Simulation summary

Formula	Case	Theory	Remark	Result
Zr at the Rh/β-Si<sub>3</sub>N<sub>4</sub> coincidence phase boundary, (111) plane of Rh against (0001) plane of β-Si<sub>3</sub>N<sub>4</sub>	1 solute per 1.56 nm², 25:3 surface unit cell match, twist angle 30°, Si<sub>3</sub>N<sub>4</sub> strain 2% and 2%	PBEsol	the same calculation in r2SCAN missed its lab check; an idealized interface, with no sites tried inside the Si3N4; the fracture surfaces are metastable; includes a transfer of charge that parted faces wouldn't have	free-surface minus interface segregation energy per solute atom (Rice-Wang, negative = embrittling), with the solute on the Si<sub>3</sub>N<sub>4</sub> fracture surface 1.03 eV
Ru(0001)/a-SiO<sub>2</sub>/Ru(0001) (+1.1 O/nm²)	O atom (bonded to 1 Si at 1.62 Å and 1 Ru at 1.98 Å with an angle of 117°; 3.2 Å from the defect's centre; 1.9 Å into the amorphous SiO2 from the electrode's outer plane) at Si on Ru's site (in the electrode's outer plane) in a stack	r²SCAN ΔSCF	atoms' shifts narrowly missed their lab check; one small model of the interface; the oxide's binding energies are probably too high	O 1s XPS peak position in binding energy (E<sub>F</sub> = 0, calibrated to one measured peak) 529.45 eV